First-principles data

- monoclinic hafnium oxide, osmium atom occupying a hafnium lattice site (Os_{Hf}), spin magnetic moments of 1 and 2 μB in charge states +3 and +2, respectively: HISS (remark: such values missed their lab check) vertical optical emission energy, conduction band to defect, charge +3 before capture 4.99 eV